First-principles data

Task: estimate the MGGAC result for a (100) slab of Sr₂Ni₃ (Immm, No. 71) (d_slab = 4.2 Å).
Answer: calculated bandgap 0.0 eV

Q: What does LDA give for a neutral N vacancy defect (Vac_N) (next to 6 Hf) in ScHf₃N₄ (Pm-3m, No. 221) (32-atom simulation cell, with respect to the elemental phases) (remark: doubtful: it includes the strain energy of another functional's geometry)?
A: The E_f is 4.5 eV.

Task: estimate the r2SCAN result for Se substituting for Cl in PbFCl-type CaHCl (P4/nmm) (1 in 16).
Answer: net spin magnetization integrated over the cell 1 Bohr magnetons and highest spin moment of any atom 0.573 Bohr magnetons

Q: What does AM05 give for a neutral Al-on-Sc antisite in Sc3AgAl3Ge2 (P31m) (27-atom cell)?
A: The DOS near E_F (about ±0.4 eV) is 0.497 states/eV per atom.

Q: What does MACE-MPA-0 (machine-learned potential) give for the (11-20) surface of Y4ZnC2Bi (P-6m2) (7.2 Å film)?
A: The γ_surf is 0.9 J m⁻².

Task: estimate the PET-OMat-S (machine-learned potential) result for Ca₂Cu₂Si (C2/c, No. 15) (remark: without LO-TO splitting).
Answer: highest-frequency Γ mode without LO–TO splitting 276 cm⁻¹

Task: estimate the rVV10 result for a sheet of Cu2Bi2O2SSe (P4mm) (1 layer).
Answer: formation energy per atom -0.5 eV/atom

Q: What does PBEsol give for a (001) slab of InRhO₃ perovskite (d_slab = 7.9 Å)?
A: The IP is 5.0 eV.